{"compound": "GeSi8C3", "space_group": "Cm, No. 8", "system": "+1% uniaxial strain parallel to [001]", "method": "GFN1-xTB (tight binding)", "D(E) averaged from about 0.4 eV below to about 0.4 eV above E_F [states/eV per atom]": 0.164, "E_strain [meV atom⁻¹]": 0.800, "tension-positive uniaxial stress [GPa]": 1.491}
{"compound": "spinel Cr2HgS4", "system": "-3% uniaxial strain parallel to [001]", "method": "DFT-PBEsol", "D(E) averaged from about 0.4 eV below to about 0.4 eV above E_F [states/eV per atom]": 0.095, "spin polarization P close to the Fermi level [%]": 39.57, "maximum local spin moment [Bohr magnetons]": 2.642, "E_strain [meV atom⁻¹]": 3.140, "tension-positive uniaxial stress [GPa]": -1.712, "experimental value": "unstrained Cr2HgS4 (Fd-3m): ordered moment = 2.71 μB (for Cr, 4.2 K)"}
{"compound": "In7Ni4Sb", "space_group": "R3m, No. 160", "method": "DFT (LDA)", "D(E) averaged from about 0.4 eV below to about 0.4 eV above E_F [states/eV per atom]": 0.410}
{"compound": "Al10ReTa", "space_group": "P312, No. 149", "method": "DFT (LDA)", "D(E) averaged from about 0.4 eV below to about 0.4 eV above E_F [states/eV per atom]": 0.200}
{"compound": "TiTaAl2", "space_group": "Amm2", "system": "+1% biaxial strain in the (010) plane", "method": "DFT-PBEsol", "D(E) averaged from about 0.4 eV below to about 0.4 eV above E_F [states/eV per atom]": 0.663, "E_strain [meV atom⁻¹]": 2.908, "⟨σ_∥⟩ (tension positive) [GPa]": 3.003}
{"compound": "TiNbTaN3", "space_group": "P-6, No. 174", "method": "DFT (LDA)", "D(E) averaged from about 0.4 eV below to about 0.4 eV above E_F [states/eV per atom]": 0.257}
{"compound": "VNbW2S8", "space_group": "Pmm2, No. 25", "method": "rSCAN", "remark": "doubtful", "D(E) averaged from about 0.4 eV below to about 0.4 eV above E_F [states/eV per atom]": 0.415}
{"compound": "AlMg10As", "space_group": "Amm2, No. 38", "system": "-2.4% uniaxial strain parallel to [010]", "method": "MS2", "D(E) averaged from about 0.4 eV below to about 0.4 eV above E_F [states/eV per atom]": 0.380}
{"compound": "Al6Ni2PtRh3", "space_group": "P4mm, No. 99", "system": "(001)-plane biaxial strain: -2.25%", "method": "DFT-r2SCAN", "D(E) averaged from about 0.4 eV below to about 0.4 eV above E_F [states/eV per atom]": 0.346, "E_strain [meV atom⁻¹]": 5.217, "⟨σ_∥⟩ (tension positive) [GPa]": -3.145}
{"compound": "Fe2TeSe", "space_group": "P-6m2, No. 187", "system": "3 GPa", "method": "DFT-PBEsol", "D(E) averaged from about 0.4 eV below to about 0.4 eV above E_F [states/eV per atom]": 1.178, "spin polarization P close to the Fermi level [%]": -31.41, "maximum local spin moment [Bohr magnetons]": 2.731}
{"compound": "Si2CGe", "space_group": "Cm, No. 8", "method": "DFT-PBEsol", "D(E) averaged from about 0.4 eV below to about 0.4 eV above E_F [states/eV per atom]": 0.180}
{"compound": "V2FeCuO7", "space_group": "C2, No. 5", "method": "DFT-PBEsol", "D(E) averaged from about 0.4 eV below to about 0.4 eV above E_F [states/eV per atom]": 0.470, "spin polarization P close to the Fermi level [%]": -49.74, "maximum local spin moment [Bohr magnetons]": 3.770}